- added fluorine atom in amorphous TiSi, not ZPE-corrected, mean across cells: PBEsol on rescaled r2SCAN geometries (remark: not checked against measurements; a site's energy may be too low, if the glass itself settled; a most stable site has a host atom moved to another place, and a lower one may have been missed; a saddle's energy may be too low, if the glass itself settled; for H in metallic glasses such barriers are mostly above the measured ones; a learned potential made the glass) activation energy of the diffusion coefficient 1.83 eV
- added oxygen atom in amorphous WSi<sub>2</sub>, in one cell, at the highest saddle of the easiest endless path, with nearby atoms Si 1.71, Si 1.77, Si 1.96, W 2.58 Å away, without zero-point energy: RPBE on rescaled r2SCAN geometries (remark: not checked against measurements; the glass itself settled at a site, which makes this unsure; for H in metallic glasses such barriers are mostly above the measured ones; a learned potential made the glass) activation energy of the diffusion coefficient 1.87 eV
- added oxygen atom in amorphous Ta<sub>50</sub>Si<sub>20</sub>N<sub>30</sub>, ZPE-uncorrected, 2.02, 2.17 and 2.27 Å from nearby tantalum atoms, at the highest TS of one cell's lowest-barrier percolating path: r2SCAN (remark: not checked against measurements; the glass itself settled at a site, which makes this unsure; for H in metallic glasses such barriers are mostly above the measured ones; a learned potential made the glass) activation energy of the diffusion coefficient 1.83 eV
- added hydrogen atom in amorphous Ni<sub>50</sub>Zr<sub>50</sub>, in one cell, at the highest saddle of the easiest endless path, with nearby atoms Ni 1.65, Zr 2.06, Zr 2.08, Zr 2.14 Å away, without zero-point energy: PBEsol on rescaled r2SCAN geometries (remark: the same calculation in r2SCAN missed its lab check on diffusion barriers; the glass itself settled at a site, which makes this unsure; for H in metallic glasses such barriers are mostly above the measured ones; a learned potential made the glass) activation energy of the diffusion coefficient 0.63 eV
- added chlorine atom in amorphous Ru<sub>50</sub>Ta<sub>50</sub>, not ZPE-corrected, mean across cells: PBEsol on rescaled r2SCAN geometries (remark: not checked against measurements; a site's energy may be too low, if the glass itself settled; an unconverged hop may be higher; for H in metallic glasses such barriers are mostly above the measured ones; a learned potential made the glass) activation energy of the diffusion coefficient 2.12 eV
- added oxygen atom in amorphous Ta<sub>4</sub>N<sub>5</sub>, in one cell, at the highest saddle of the easiest endless path, with nearby atoms Ta 1.96, Ta 2.05, Ta 2.11, N 2.15 Å away, without zero-point energy: PBEsol on rescaled r2SCAN geometries (remark: not checked against measurements; a most stable site has a host atom moved to another place, and a lower one may have been missed; for H in metallic glasses such barriers are mostly above the measured ones; a learned potential made the glass) activation energy of the diffusion coefficient 3.11 eV
- added chlorine atom in amorphous Ti<sub>42</sub>Si<sub>8</sub>N<sub>50</sub>, not ZPE-corrected, mean across cells: r2SCAN (remark: not checked against measurements; a most stable site has a host atom moved to another place, and a lower one may have been missed; the glass itself settled at a site, which makes this unsure; a site's energy may be too low, if the glass itself settled; the glass itself settled at a saddle, which makes this unsure; for H in metallic glasses such barriers are mostly above the measured ones; a learned potential made the glass) activation energy of the diffusion coefficient 3.82 eV
- added oxygen atom in amorphous MoN, not ZPE-corrected, mean across cells: RPBE on rescaled r2SCAN geometries (remark: not checked against measurements; a most stable site has a host atom moved to another place, and a lower one may have been missed; an unconverged hop may be higher; leaves out a cell with no converged saddle; for H in metallic glasses such barriers are mostly above the measured ones; a learned potential made the glass) activation energy of the diffusion coefficient 2.17 eV
- added chlorine atom in amorphous WN, not ZPE-corrected, mean across cells: RPBE on rescaled r2SCAN geometries (remark: not checked against measurements; a most stable site has a host atom moved to another place, and a lower one may have been missed; the glass itself settled at a site, which makes this unsure; leaves out a cell with no converged saddle; for H in metallic glasses such barriers are mostly above the measured ones; a learned potential made the glass) activation energy of the diffusion coefficient 4.19 eV
- added chlorine atom in amorphous Ti<sub>35</sub>Si<sub>22</sub>N<sub>43</sub>, in one cell, at the highest saddle of the easiest endless path, with nearby atoms Ti 2.37, Ti 2.38, N 2.42, N 2.42, Ti 2.44, N 2.49, Ti 2.55 Å away, without zero-point energy: RPBE on rescaled r2SCAN geometries (remark: not checked against measurements; a most stable site has a host atom moved to another place, and a lower one may have been missed; for H in metallic glasses such barriers are mostly above the measured ones; a learned potential made the glass) activation energy of the diffusion coefficient 3.28 eV
- added nitrogen atom in amorphous MoN, ZPE-uncorrected, 1.86, 2.03 and 2.26 Å from nearby molybdenum atoms, at the highest TS of one cell's lowest-barrier percolating path: r2SCAN (remark: not checked against measurements; the glass itself settled at a saddle, which makes this unsure; a most stable site has a host atom moved to another place, and a lower one may have been missed; one hop may have a higher saddle; the chain of hops may not join up in DFT; exchange with the host's own atoms wasn't searched, and may be easier; for H in metallic glasses such barriers are mostly above the measured ones; a learned potential made the glass) activation energy of the diffusion coefficient 2.50 eV
- added carbon atom in amorphous W<sub>2</sub>N, ZPE-uncorrected, 1.92, 1.99 and 2.01 Å from nearby tungsten atoms, at the highest TS of one cell's lowest-barrier percolating path: PBEsol on rescaled r2SCAN geometries (remark: not checked against measurements; the glass itself settled at a site, which makes this unsure; for H in metallic glasses such barriers are mostly above the measured ones; a learned potential made the glass) activation energy of the diffusion coefficient 2.58 eV
- added oxygen atom in amorphous Ir<sub>45</sub>Ta<sub>55</sub>, in one cell, at the highest saddle of the easiest endless path, with nearby atoms Ta 2.01, Ta 2.04, Ta 2.12, Ir 2.21 Å away, without zero-point energy: PBEsol on rescaled r2SCAN geometries (remark: not checked against measurements; a site's energy may be too low, if the glass itself settled; for H in metallic glasses such barriers are mostly above the measured ones; a learned potential made the glass) activation energy of the diffusion coefficient 2.00 eV
- an extra N atom in amorphous Ta36Si14N50, mean over cells, without zero-point energy: r2SCAN (remark: not checked against measurements; the glass itself settled at a site, which makes this unsure; a saddle's energy may be too low, if the glass itself settled; a cell of the glass isn't fully settled; exchange with the host's own atoms wasn't searched, and may be easier; for H in metallic glasses such barriers are mostly above the measured ones; a learned potential made the glass) activation energy of the diffusion coefficient 2.86 eV
- an extra O atom in amorphous W4N, mean over cells, without zero-point energy: r2SCAN (remark: not checked against measurements; the glass itself settled at a site, which makes this unsure; a most stable site has a host atom moved to another place, and a lower one may have been missed; for H in metallic glasses such barriers are mostly above the measured ones; a learned potential made the glass) activation energy of the diffusion coefficient 2.18 eV
- added oxygen atom in amorphous Ti<sub>35</sub>Si<sub>22</sub>N<sub>43</sub>, in one cell, at the highest saddle of the easiest endless path, with nearby atoms Si 1.70, Ti 1.98, Ti 2.09 Å away, without zero-point energy: r2SCAN (remark: not checked against measurements; a site's energy may be too low, if the glass itself settled; a most stable site has a host atom moved to another place, and a lower one may have been missed; for H in metallic glasses such barriers are mostly above the measured ones; a learned potential made the glass) activation energy of the diffusion coefficient 1.98 eV
- added chlorine atom in amorphous TaN, not ZPE-corrected, mean across cells: PBEsol on rescaled r2SCAN geometries (remark: not checked against measurements; an unconverged hop may be higher; a most stable site has a host atom moved to another place, and a lower one may have been missed; the glass itself settled at a site, which makes this unsure; the glass itself settled at a saddle, which makes this unsure; leaves out a cell with no converged saddle; for H in metallic glasses such barriers are mostly above the measured ones; a learned potential made the glass) activation energy of the diffusion coefficient 4.50 eV
- added fluorine atom in amorphous Mo<sub>2</sub>C, not ZPE-corrected, mean across cells: PBEsol on rescaled r2SCAN geometries (remark: not checked against measurements; a most stable site has a host atom moved to another place, and a lower one may have been missed; an unconverged hop may be higher; a site's energy may be too low, if the glass itself settled; for H in metallic glasses such barriers are mostly above the measured ones; a learned potential made the glass) activation energy of the diffusion coefficient 2.12 eV
- an extra O atom in amorphous Ta4N, mean over cells, without zero-point energy: RPBE on rescaled r2SCAN geometries (remark: not checked against measurements; a most stable site has a host atom moved to another place, and a lower one may have been missed; for H in metallic glasses such barriers are mostly above the measured ones; a learned potential made the glass) activation energy of the diffusion coefficient 1.86 eV
- added fluorine atom in amorphous Ti<sub>42</sub>Si<sub>8</sub>N<sub>50</sub>, in one cell, at the highest saddle of the easiest endless path, with nearby atoms Si 1.71, Ti 2.23, Ti 2.40, Ti 2.42 Å away, without zero-point energy: r2SCAN (remark: not checked against measurements; a most stable site has a host atom moved to another place, and a lower one may have been missed; for H in metallic glasses such barriers are mostly above the measured ones; a learned potential made the glass) activation energy of the diffusion coefficient 2.93 eV
- added hydrogen atom in amorphous Ti<sub>42</sub>Si<sub>8</sub>N<sub>50</sub>, not ZPE-corrected, mean across cells: RPBE on rescaled r2SCAN geometries (remark: not checked against measurements; the glass itself settled at a site, which makes this unsure; for H in metallic glasses such barriers are mostly above the measured ones; a learned potential made the glass) activation energy of the diffusion coefficient 1.69 eV
- an extra O atom in amorphous Ta50C25N25, in one cell, at the highest saddle of the easiest endless path, with nearby atoms Ta 1.94, Ta 2.16, Ta 2.17 Å away, without zero-point energy: r2SCAN (remark: not checked against measurements; a most stable site has a host atom moved to another place, and a lower one may have been missed; for H in metallic glasses such barriers are mostly above the measured ones; a learned potential made the glass) activation energy of the diffusion coefficient 2.47 eV
- added chlorine atom in amorphous MoN, in one cell, at the highest saddle of the easiest endless path, with nearby atoms Mo 2.24, Mo 2.32, Mo 2.41, Mo 2.43, N 2.44, N 2.47, N 2.56 Å away, without zero-point energy: r2SCAN (remark: not checked against measurements; a site's energy may be too low, if the glass itself settled; a most stable site has a host atom moved to another place, and a lower one may have been missed; for H in metallic glasses such barriers are mostly above the measured ones; a learned potential made the glass) activation energy of the diffusion coefficient 4.71 eV
- added oxygen atom in amorphous Ta<sub>75</sub>Si<sub>25</sub>, not ZPE-corrected, mean across cells: RPBE on rescaled r2SCAN geometries (remark: not checked against measurements; the glass itself settled at a site, which makes this unsure; for H in metallic glasses such barriers are mostly above the measured ones; a learned potential made the glass) activation energy of the diffusion coefficient 1.81 eV